Computed values

| Compound | Symmetry | System | Theory | Remark | Result |
|---|---|---|---|---|---|
| MoReS₄ | C2/m | two-dimensional crystal, 1L | LDA (VWN) | - | density of states within about 0.2 eV of the Fermi level 0.507 states/eV per atom |
| ordered In₀.₂₅Ga₀.₇₅Te₀.₂₅S₀.₇₅ | P3m1 | - | PBE+D3(BJ) | doubtful: the gap is so narrow that the bands may be inverted | hole mass (harmonic mean over directions) 0.242 m_e |
| hawleyite (cadmium sulfide) | - | neutral H in an interstitial position, cell size N_atoms = 32 | GGA-PBEsol | - | largest shift of a host atom 0.452 Å |
| Sc4In4AlGaN10 | Pm | - | r²SCAN | - | volume 11.4 Å³ per atom |